Crystal & Space group & Functional & Surface formation energy [J/m^2] \\
\hline
SrWN₃(0 0 1) surface & P1, triclinic & r2SCAN meta-GGA & 0.80 \\
MAX-phase Ti₂GeC(101̄1) surface & - & r2SCAN meta-GGA & 2.09 \\